r2SCAN run on GeSb2Se4 [R3m], atomically thin sheet, 1 layer (remark: doubtful) finished: electron affinity = 4.66 eV
PBE run on silicon(IV) oxide (SiO2), (110) slab, about 11 Å thick, with S for the outermost O finished: electron affinity = 3.43 eV
r2SCAN+D4 run on (100) AgKTe surface [P4/nmm], 14.2 Å film finished: electron affinity = 2.32 eV
HSE06@PBE run on (11-20) ordered Al0.5In0.5N surface [R3m], 9.9 Å film finished: electron affinity = 4.06 eV
BLYP run on (010) Al2GaN3 surface [Imm2], 18.7 Å film finished: electron affinity = 2.98 eV
r2SCAN+D3(BJ) run on gamma-gallium monoselenide [R3m], atomically thin sheet, 2 layers finished: electron affinity = 3.79 eV [experimental value: GaSe (phase not stated): electron affinity 3.35 eV]
r2SCAN+D3(BJ) run on ordered Cd0.5Hg0.5Cl2 [C2/m], atomically thin sheet, 2 layers finished: electron affinity = 4.99 eV
PBE run on galena (PbS) [Fm-3m], (001) surface, 15.0 Å film finished: electron affinity = 3.55 eV [experimental value: PbS (Fm-3m): electron affinity 4.6 eV (300 K)]
PBEsol run on CuZn2As2O8 [P-1], (001) surface, 18.8 Å film finished: electron affinity = 6.43 eV
HSE06 run on Sn5GeS3Se3, sheet (remark: doubtful: the step to a band edge, which was taken from another method's bands, may not hold here) finished: electron affinity = 3.13 eV
LDA run on Li2O [Fm-3m], (111) surface, 10.6 Å film finished: electron affinity = 1.01 eV
PBE0@PBE run on Sb2SeS2, atomically thin sheet finished: electron affinity = 4.75 eV